Computed values

Li4RhH4 (space group I4/m) by GGA-PBE → DOS within ~0.2 eV of EF 0.139 states/eV per atom
CoFe (space group Pm-3m) by GGA-PBEsol → DOS within ~0.2 eV of EF 0.754 states/eV per atom, average electron speed at the Fermi level 3.385 10⁵ m/s, near-EF spin polarization -63.72 %, maximum local spin moment 2.684 μB; vs measured: ordered moment = 3.05 μB (ordered CsCl type, for Fe, approximate)
CrB-type HfNi by LDA → DOS within ~0.2 eV of EF 0.634 states/eV per atom, average electron speed at the Fermi level 3.417 10⁵ m/s
CaAgNiP2 (100) surface (space group I-4m2), film thickness 4.0 Å by GGA-PBE → DOS within ~0.2 eV of EF 0.500 states/eV per atom
ordered W0.25Mo0.75 (010) surface (space group Immm), film thickness 8.9 Å by GGA-PBEsol → DOS within ~0.2 eV of EF 0.884 states/eV per atom
NiSi, (001) film, about 9 Å thick, with Pd for the outermost Ni by GGA-PBEsol → DOS within ~0.2 eV of EF 0.314 states/eV per atom
tantalum digermanide (0001) surface (space group P6222), film thickness 6.7 Å by AM05 → DOS within ~0.2 eV of EF 0.938 states/eV per atom
AuCuSb (010) surface (space group Pmm2), film thickness 14.7 Å by r²SCAN → DOS within ~0.2 eV of EF 0.319 states/eV per atom
Fe2GaN3 (space group Imm2) by RPBE → DOS within ~0.2 eV of EF 0.556 states/eV per atom
Au, (111) film, about 9 Å thick, with Fe for the outermost Au by revPBE (remark: doubtful) → DOS within ~0.2 eV of EF 0.616 states/eV per atom
Co2HfSi2 (100) surface (space group I4/mmm), film thickness 9.3 Å by GGA-PBE → DOS within ~0.2 eV of EF 0.897 states/eV per atom
HfPtSi2 (010) surface (space group Pmc21), film thickness 6.8 Å by r²SCAN → DOS within ~0.2 eV of EF 0.631 states/eV per atom
TaCu (10-10) surface (space group R-3m), film thickness 4.0 Å by GGA-PBE → DOS within ~0.2 eV of EF 0.909 states/eV per atom
cuprostibite (dicopper antimonide), (100) face, film thickness 6.1 Å by revPBE → DOS within ~0.2 eV of EF 0.626 states/eV per atom
Janus PtSSe, sheet, 3-layer stack by r²SCAN (remark: doubtful) → DOS within ~0.2 eV of EF 0.117 states/eV per atom
ordered Ta0.5Nb0.5C (100) surface (space group C2/m), film thickness 17.8 Å by GGA-PBEsol → DOS within ~0.2 eV of EF 0.301 states/eV per atom